DFT results

[r2SCAN on r2SCAN+rVV10 geometries] uncovered (111) face of iridium, surface Ir atom (bonded to 9 Ir, and to O of the adsorbate; level with the adsorbate-free surface's top heavy atom) beside reacted WOCl4 (split into Cl3OW (on Ir) and Cl (on Ir)), coverage 0.98 per nm² (remark: other products may be lower): Q_Bader of Ir (ground state) = 0.12 e, Bader charge on core-ionised Ir, counting the hole's positive charge = -0.04 e